{"compound": "amorphous form of InGaZnO4", "system": "O atom (bonded to 1 Ga and 2 Zn; to 1 Ga and 3 Zn without the defect; 1.98 Å from the defect) at interstitial H (charge -1; as a hydroxyl; nearest metals Ga at 2.5 Å, Ga at 2.5 Å, Zn at 2.6 Å, Zn at 3.0 Å and In at 3.3 Å)", "method": "LAK on r²SCAN geometries", "remark": "such values missed their lab check; a learned potential made the glass; it may ionize in a larger cell; metals trap two of the electrons, and in HSE06 such forms are almost never as stable as charge +1; includes a lasting rearrangement of the glass", "¹⁷O QCC (C_Q) [MHz]": 3.78}